First-principles data

- Ti2RuAl (P4/mmm), (110) surface, 8.8 Å film: DFT-PBEsol electronic DOS in a window of about ±0.2 eV centered on the Fermi energy 0.908 states/eV per atom
- PdPb2 intermetallic (I4/mcm, no. 140), (101) surface, 11.1 Å slab: DFT (r2SCAN) electronic DOS in a window of about ±0.2 eV centered on the Fermi energy 0.444 states/eV per atom
- tin germanide (SnGe) (P63/mmc, no. 194): DFT (LDA) electronic DOS in a window of about ±0.2 eV centered on the Fermi energy 0.513 states/eV per atom, Fermi-surface average of vF 10.91 10⁵ m/s
- TiGeSi(010) surface (Fdd2, no. 43), 6.5 Å slab: DFT-PBE electronic DOS in a window of about ±0.2 eV centered on the Fermi energy 0.963 states/eV per atom
- rock salt HfC(110) surface, 8.1 Å slab: DFT-PBEsol electronic DOS in a window of about ±0.2 eV centered on the Fermi energy 0.420 states/eV per atom
- LiZrTa intermetallic (P63/mmc, no. 194), (10-10) surface, 16.5 Å slab: DFT-PBE electronic DOS in a window of about ±0.2 eV centered on the Fermi energy 0.959 states/eV per atom
- Hf2TaS5Se (Cm, no. 8): DFT-PBE electronic DOS in a window of about ±0.2 eV centered on the Fermi energy 0.293 states/eV per atom
- titanium iridium oxide (TiIrO4) (Cmmm, no. 65): DFT-PBE electronic DOS in a window of about ±0.2 eV centered on the Fermi energy 0.349 states/eV per atom
- LuNi2B2C (I4/mmm, no. 139): DFT-PBE electronic DOS in a window of about ±0.2 eV centered on the Fermi energy 0.490 states/eV per atom
- gold copper antimonide (AuCuSb2) (P-3m1, no. 164), (10-10) surface, 14.9 Å slab: DFT (r2SCAN) electronic DOS in a window of about ±0.2 eV centered on the Fermi energy 0.302 states/eV per atom
- molybdenum phosphide (MoP) (P-6m2, no. 187), (11-20) surface, 9.6 Å slab: DFT-PBEsol electronic DOS in a window of about ±0.2 eV centered on the Fermi energy 0.906 states/eV per atom
- TaW2 intermetallic (P-3m1, no. 164), (10-10) surface, 7.9 Å slab: DFT (r2SCAN) electronic DOS in a window of about ±0.2 eV centered on the Fermi energy 0.912 states/eV per atom
- Zr2SiGe(010) surface (P21/m, no. 11), 7.7 Å slab: DFT (r2SCAN) electronic DOS in a window of about ±0.2 eV centered on the Fermi energy 0.454 states/eV per atom
- CoZnAsBr(11-20) surface (R3m, no. 160), 5.3 Å slab: DFT-PBEsol electronic DOS in a window of about ±0.2 eV centered on the Fermi energy 0.772 states/eV per atom
- AuCd intermetallic (R-3m, no. 166), (11-20) surface, 9.0 Å slab: optB88-vdW electronic DOS in a window of about ±0.2 eV centered on the Fermi energy 0.347 states/eV per atom
- bcc Fe(110) surface (Im-3m, no. 229), 5.9 Å slab: DFT (r2SCAN) electronic DOS in a window of about ±0.2 eV centered on the Fermi energy 1.060 states/eV per atom, spin polarization P close to the Fermi level -74.65 %, maximum local spin moment 2.965 μ_B
- delta′-NbN(10-10) surface, 7.7 Å slab: DFT-PBEsol electronic DOS in a window of about ±0.2 eV centered on the Fermi energy 0.489 states/eV per atom
- cubic YSn3(111) surface, 5.4 Å slab: DFT (r2SCAN) (remark: doubtful) electronic DOS in a window of about ±0.2 eV centered on the Fermi energy 0.595 states/eV per atom
- Pt2CdSn intermetallic (P-6m2, no. 187): DFT-PBE electronic DOS in a window of about ±0.2 eV centered on the Fermi energy 0.358 states/eV per atom, Fermi-surface average of vF 7.957 10⁵ m/s, polycrystalline shear modulus in the Voigt-Reuss-Hill approximation 26.56 GPa, VRH Young's modulus 73.94 GPa, elastic stiffness c11 126.7 GPa, elastic stiffness c12 106.7 GPa
- BiTaS2Se2 (Cm, no. 8), 2D sheet, 1 layer thick: DFT (LDA) electronic DOS in a window of about ±0.2 eV centered on the Fermi energy 0.229 states/eV per atom
- lanthanum rhodium arsenide (LaRh2As2) (P4/nmm, no. 129): WC electronic DOS in a window of about ±0.2 eV centered on the Fermi energy 0.702 states/eV per atom
- scandium copper silicide (ScCuSi) (P-62m, no. 189), (10-10) surface, 11.0 Å slab: DFT (r2SCAN) electronic DOS in a window of about ±0.2 eV centered on the Fermi energy 0.252 states/eV per atom
- lanthanum cobalt silicide (LaCoSi) (P4/nmm, no. 129), (100) surface, 10.1 Å slab: DFT (LDA) electronic DOS in a window of about ±0.2 eV centered on the Fermi energy 0.602 states/eV per atom, maximum local spin moment 0.000 μ_B
- RuRhAl2 intermetallic (P4/mmm, no. 123), (110) surface, 6.3 Å slab: DFT-PBEsol (remark: doubtful) electronic DOS in a window of about ±0.2 eV centered on the Fermi energy 0.790 states/eV per atom
- TiMo intermetallic (Cmmm, no. 65), (010) surface, 4.7 Å slab: DFT-PBEsol electronic DOS in a window of about ±0.2 eV centered on the Fermi energy 1.377 states/eV per atom
- MoSeTe (P21/m, no. 11), 2D sheet, 5 monolayers: DFT (LDA) electronic DOS in a window of about ±0.2 eV centered on the Fermi energy 0.369 states/eV per atom
- iron boride (FeB), (001)-oriented film, t ≈ 8 Å, outermost Fe atoms replaced with Ni: revPBE electronic DOS in a window of about ±0.2 eV centered on the Fermi energy 0.651 states/eV per atom, spin polarization P close to the Fermi level -31.40 %, maximum local spin moment 1.775 μ_B
- W3Re intermetallic (Immm, no. 71), (010) surface, 8.9 Å slab: WC electronic DOS in a window of about ±0.2 eV centered on the Fermi energy 0.932 states/eV per atom
- Ru2PSb (Pmn21), (010) surface, 12.9 Å film: DFT-PBE electronic DOS in a window of about ±0.2 eV centered on the Fermi energy 0.736 states/eV per atom
- Ti4CN3(110) surface (P4/mmm, no. 123), 8.5 Å slab: DFT (LDA) electronic DOS in a window of about ±0.2 eV centered on the Fermi energy 0.376 states/eV per atom
- NiAgAl2 (R3m), (11-20) surface, 4.3 Å film: DFT-PBE (remark: doubtful) electronic DOS in a window of about ±0.2 eV centered on the Fermi energy 0.691 states/eV per atom
- Ti2CN(11-20) surface (R-3m, no. 166), 4.5 Å slab: WC electronic DOS in a window of about ±0.2 eV centered on the Fermi energy 0.413 states/eV per atom